a (100)-oriented BaMg2AuZn surface (space group I4mm) (9.0 Å thin film) was studied in r²SCAN, where its mean nearest-neighbour distance equals 2.843 Å, its z_max − z_min of the slab's atomic positions equals 6.869 Å and its minimum interatomic distance equals 2.577 Å.
Within r²SCAN, a (100)-oriented YZnRhGe2 surface (space group I-4m2) (4.0 Å thin film) is found to have a mean nearest-neighbour distance of 2.550 Å, a z_max − z_min of the slab's atomic positions of 3.552 Å and a minimum interatomic distance of 2.395 Å.
Tl2MnBr6 (space group Fm-3m) was studied in GGA-PBEsol, where its volume equals 28.0 A^3/atom.
Within HSE, SrAu4CuGa2 (space group R-3m) (remark: doubtful: it includes the strain energy of another functional's geometry) is found to have a ΔHf of -0.34 eV per atom.
Within PBE0@PBE, a neutral missing selenium atom (site 1 of 7) in ordered W0.5Mo0.5S0.25Se1.75 (space group P3m1) (36-atom supercell) is found to have a theoretical largest spacing between adjacent energy levels near the Fermi level of 1.725 eV and a theoretical E_LUMO − E_HOMO of 1.725 eV.
Within r²SCAN, a silicon dopant on a sulfur site (site 1 of 3) in 6H-ZnS (sublattice concentration 1/24) (remark: doubtful: the moment doesn't fit the electron count, so bands are partly filled on this k-mesh) is found to have a theoretical largest spacing between adjacent energy levels near the Fermi level of 1.152 eV and a theoretical E_LUMO − E_HOMO of 0.000 eV. In experiments on undoped ZnS (6H, P63mc), the band gap is 3.84 eV.
Within PET-OMAD-S (machine-learned potential), Sr2Ga3 (space group Cmcm) is found to have a ΔHf of -0.48 eV per atom.
Within r2SCAN0, Zr8Pd5Pt3Sn2Ge2Si4 (space group Cm) is found to have a volume of 19.3 A^3/atom.
Within HSE06+D3(BJ), a gallium dopant on an antimony site in rhombohedral Sb2Te3 (sublattice concentration 1/14) is found to have a substitutional energy of -0.21 eV.
Within r²SCAN, a sheet of HfZr2Se2Te4 (space group Cm) (2 layers) is found to have a DOS within ~0.2 eV of EF of 0.138 states/eV per atom.
The (001) surface of Ag2Zn8Ga (space group C2/m) (12.7 Å film) was studied in GGA-PBEsol, where its work function equals 4.37 eV.
a (110)-oriented Ni2GaSi surface (space group P4/mmm) (7.9 Å thin film) was studied in HSE (remark: doubtful: it includes the strain energy of another functional's geometry), where its surface energy per unit area equals 1.18 J/m^2.
A two-dimensional (2D) nanosheet of Th2S2SeH2 (space group R-3m) (1 ML) was studied in TASK, where its conduction band minimum below the vacuum level equals 4.00 eV.
Ga2Al2B2AsP5 (space group C2) was studied in vdW-DF2 (remark: doubtful: it includes the strain energy of another functional's geometry), where its ΔHf equals -0.27 eV per atom.
AuAgSb (space group F-43m) was studied in PET-MAD-S 1.6 (machine-learned potential), where its ΔHf equals 0.03 eV per atom.
Within r²SCAN, a silicon dopant on a phosphorus site (4-fold site) in Sr3Ag2Zn2P4 (space group P-3m1) (sublattice concentration 1/16) is found to have an a of 4.281 Å, a c-axis lattice parameter of 15.49 Å, a ⟨dNN⟩ (dopant site, 4-fold coordination) of 2.481 Å and a per-atom volume change ΔV/V0 of 0.283 %.